DFT results

SiMe3(NH2) adsorbed on bare Cu(111), associative (non-dissociative) adsorption at 1.14 nm⁻² by r2SCAN+rVV10 → shortest bond from adsorbate N to surface Cu 2.12 Å, largest change in Si-N bond length on adsorption 0.063 Å, largest change in Si-C bond length on adsorption -0.019 Å, largest change in N-H bond length on adsorption 0.012 Å